[r2SCAN] SrY3In4 (space group P4/mmm), neutral Sr-on-Y antisite (site 3 of 3), 32-atom cell: mean outward displacement of first-shell atoms from the defect site = 0.075 angstrom, maximum host-atom displacement Δr_max = 0.075 angstrom
[r2SCAN] GeSi13 (space group #1), neutral antisite Ge on the Si sublattice (site 4 of 7), 42-atom cell: mean outward displacement of first-shell atoms from the defect site = 0.034 angstrom, maximum host-atom displacement Δr_max = 0.034 angstrom